According to DFT (r2SCAN), YBiI6 [P-31m] has a volume of 48.1 Å³ per atom.
At the r2SCAN+rVV10 level, Li4CuCl5 [R3m] shows a volume of 19.7 Å³ per atom.